Calculated properties

La4SiO2 in Cmcm; r2SCAN+rVV10; formation energy from the elements: -2.0 eV per atom
ReHfSi in P-62m, #189; r²SCAN; formation energy from the elements: -0.8 eV per atom
TiY4N4 in R-3m, #166; r²SCAN; formation energy from the elements: -1.6 eV per atom
Be2Ge2As3P in C2, #5; r2SCAN+rVV10; formation energy from the elements: -0.3 eV per atom
orthorhombic bismuth metasilicate in Cmc2_1, #36, no spin; r²SCAN; formation energy from the elements: -2.0 eV per atom
rubidium tungstate (Rb2WO4) in C2/m, #12; r2SCAN+rVV10; formation energy from the elements: -2.4 eV per atom
AuMgLi14 in Amm2, #38; r2SCAN+rVV10; formation energy from the elements: -0.1 eV per atom
ReBa2N3 in Cmce, #64; r²SCAN; formation energy from the elements: -0.8 eV per atom
IrHf2 in Pnma, #62, no spin; r²SCAN; formation energy from the elements: -0.8 eV per atom
Ag3AuIr4S8O32 in C2/m, #12; HSE; formation energy from the elements: -1.0 eV per atom
TlGeI3 in Pnma, #62; r2SCAN+rVV10; formation energy from the elements: -0.5 eV per atom
SnZnCuAgTe4 in I-4, #82; r2SCAN+rVV10; formation energy from the elements: -0.2 eV per atom